Simulation summary

* tetragonal Ge1 S2 (space group I4_1/acd, no. 142), substitutional Ga on the Ge site (GaGe): derived from HSE06, and from the study of a defect (r2SCAN, against HSE06's band edges, with one trapped carrier's self-interaction removed) ΔE between dopant acceptor level EA and nearest band edge 1.13 eV
* tetragonal Ga1 N4 Na1 Si2 (space group I-4, no. 82), substitutional B on the Si site (BSi): derived from HSE06, and from the study of a defect (r2SCAN, against HSE06's band edges) ΔE between dopant acceptor level EA and nearest band edge 1.66 eV
* tetragonal Be2 Ga1 N4 P1 (space group I-4, no. 82), substitutional Li on the Be site (LiBe): derived from HSE06, and from the study of a defect (r2SCAN, against HSE06's band edges, with one trapped carrier's self-interaction removed) ΔE between dopant acceptor level EA and nearest band edge 0.95 eV
* monoclinic Cs1 In1 Te2 (space group C2/c, no. 15), substitutional Zn on the In site (ZnIn): derived from HSE06, and from the study of a defect (r2SCAN+rVV10, against HSE06's band edges, with one trapped carrier's self-interaction removed) ΔE between dopant acceptor level EA and nearest band edge 0.83 eV
* orthorhombic N2 Ti1 Zn1 (space group Pna2_1, no. 33), substitutional Al on the Ti site (AlTi): derived from HSE06, and from the study of a defect (r2SCAN, against HSE06's band edges) ΔE between dopant acceptor level EA and nearest band edge 0.38 eV
* cubic Mg3 Te4 Zn1 (space group P-43m, no. 215), substitutional Li on the Mg site (LiMg): derived from HSE06, and from the study of a defect (r2SCAN+rVV10, against HSE06's band edges, with one trapped carrier's self-interaction removed) ΔE between dopant acceptor level EA and nearest band edge 0.58 eV
* trigonal Br12 Ge3 Sc2 (space group P-31m, no. 162), substitutional Ga on the Ge site (GaGe): derived from HSE06, and from the study of a defect (r2SCAN+rVV10, against HSE06's band edges) ΔE between dopant acceptor level EA and nearest band edge 1.48 eV
* Sr10PbBi4HfO24 (space group P-1), Na on Sr's site: derived from HSE06, and from the study of a defect (r2SCAN, against HSE06's band edges) ΔE between dopant acceptor level EA and nearest band edge 1.02 eV
* monoclinic Cd1 O5 Se2 (space group C2/c, no. 15), substitutional As on the Se site (AsSe): derived from HSE06, and from the study of a defect (r2SCAN+rVV10, against HSE06's band edges, with one trapped carrier's self-interaction removed) ΔE between dopant acceptor level EA and nearest band edge 1.90 eV
* rhombohedral O3 Rh1 Sc1 (space group R32, no. 155), substitutional Mg on the Sc site (MgSc): derived from HSE06 and from a hydrogen-like model (on r2SCAN's band mass) ΔE between dopant acceptor level EA and nearest band edge 0.13 eV
* LaVO4 (space group P21/c), Si on V's site: derived from HSE06, and from the study of a defect (r2SCAN, against HSE06's band edges, with one trapped carrier's self-interaction removed) ΔE between dopant acceptor level EA and nearest band edge 1.51 eV
* KTlAl2As4S10 (space group P1), Ge on As's site: derived from HSE06, and from the study of a defect (r2SCAN, against HSE06's band edges, with one trapped carrier's self-interaction removed) ΔE between dopant acceptor level EA and nearest band edge 1.18 eV
* rhombohedral Ir1 S3 Sc1 (space group R-3, no. 148), substitutional Mg on the Sc site (MgSc): derived from HSE06 and from a hydrogen-like model (on r2SCAN's band mass) ΔE between dopant acceptor level EA and nearest band edge 0.03 eV
* tetragonal K1 O7 Si2 Ta1 (space group P4/mbm, no. 127), substitutional B on the Si site (BSi): derived from HSE06, and from the study of a defect (r2SCAN, against HSE06's band edges, with one trapped carrier's self-interaction removed) ΔE between dopant acceptor level EA and nearest band edge 1.49 eV
* tetragonal K2 O7 Zn6 (space group P4_2/mnm, no. 136), substitutional Li on the Zn site (LiZn): derived from HSE06, and from the study of a defect (r2SCAN+rVV10, against HSE06's band edges, with one trapped carrier's self-interaction removed) ΔE between dopant acceptor level EA and nearest band edge 1.14 eV
* hexagonal Ac3 O7 V1 (space group P6_3, no. 173), substitutional Sr on the Ac site (Sr(Ac)): derived from HSE06, and from the study of a defect (r2SCAN, against HSE06's band edges, with one trapped carrier's self-interaction removed) ΔE between dopant acceptor level EA and nearest band edge 1.14 eV